First-principles data

Al₃Cu₂Tb [No. 191] by r²SCAN => width of the hyperbolic range of photon energy 0.00 eV, chroma C* 2, lightness L* 81, redness a* 1, yellowness b* -2, least plasma energy over polarisations 4.18 eV
Ti$_{2}$S [Pnnm] by r²SCAN => width of the hyperbolic range of photon energy 0.00 eV, chroma C* 2, lightness L* 78, redness a* 1, yellowness b* 2, least plasma energy over polarisations 1.88 eV
HoSe$_{2}$ [P4/nmm] by r²SCAN+rVV10 => width of the hyperbolic range of photon energy 1.76 eV, chroma C* 30, lightness L* 64, redness a* 15, yellowness b* 25, least plasma energy over polarisations 0.26 eV
HoMgSn [I4/mmm] by r²SCAN => width of the hyperbolic range of photon energy 0.00 eV, chroma C* 4, lightness L* 74, redness a* -3, yellowness b* 3, least plasma energy over polarisations 2.16 eV
Pr$_{3}$ZrSb$_{5}$ [P6$_{3}$/mcm] by r²SCAN => width of the hyperbolic range of photon energy 0.00 eV, chroma C* 3, lightness L* 77.4, redness a* 0.00, yellowness b* 3, least plasma energy over polarisations 2.04 eV
Fe$_{3}$Co [P4/mmm] by r²SCAN => width of the hyperbolic range of photon energy 0.00 eV, chroma C* 1, lightness L* 77, redness a* 1, yellowness b* 0.0, least plasma energy over polarisations 6.20 eV
FePd$_{5}$ [Cmmm] by r²SCAN => width of the hyperbolic range of photon energy 0.00 eV, chroma C* 2, lightness L* 86.8, redness a* 0.00, yellowness b* 2, least plasma energy over polarisations 5.21 eV
TiSe$_{5}$ [Cmcm] by r²SCAN+D4 => width of the hyperbolic range of photon energy 0.00 eV, chroma C* 9, lightness L* 73, redness a* 3, yellowness b* 8, share of sunlight that a flat surface absorbs 55 %
La$_{2}$Te [I4/mmm] by r²SCAN => width of the hyperbolic range of photon energy 0.00 eV, chroma C* 19, lightness L* 78, redness a* -3, yellowness b* 19, least plasma energy over polarisations 2.10 eV
La$_{2}$Co$_{2}$Br [P-6m2] by r²SCAN => width of the hyperbolic range of photon energy 0.00 eV, chroma C* 6, lightness L* 74, redness a* -3, yellowness b* 5, least plasma energy over polarisations 0.95 eV
LaGaSn [P3m1] by r²SCAN => width of the hyperbolic range of photon energy 0.00 eV, chroma C* 2, lightness L* 75, redness a* 0.00, yellowness b* -1.8, share of sunlight that a flat surface absorbs 47 %
Cr$_{5}$SiB$_{2}$ [I4/mcm] by r²SCAN => width of the hyperbolic range of photon energy 0.00 eV, chroma C* 1, lightness L* 77, redness a* 1, yellowness b* 0.0, least plasma energy over polarisations 1.37 eV
Na$_{12}$LiTl$_{6}$ [R-3] by r²SCAN+rVV10 => width of the hyperbolic range of photon energy 0.00 eV, chroma C* 0.0, lightness L* 84, redness a* 0.00, yellowness b* 0.0, least plasma energy over polarisations 2.30 eV
Fe$_{7}$Co [Im-3m] by r²SCAN+rVV10 => width of the hyperbolic range of photon energy 0.00 eV, chroma C* 1, lightness L* 77, redness a* 1, yellowness b* 0.0, least plasma energy over polarisations 6.21 eV
KIn$_{2}$Sb$_{2}$ [C2/m] by r²SCAN+rVV10 => width of the hyperbolic range of photon energy 0.68 eV, chroma C* 8, lightness L* 67.9, redness a* -1, yellowness b* -8, least plasma energy over polarisations 0.31 eV
TaAu$_{3}$ [I4/mmm] by r²SCAN => width of the hyperbolic range of photon energy 0.00 eV, chroma C* 6.9, lightness L* 75, redness a* 1, yellowness b* 7, least plasma energy over polarisations 4.31 eV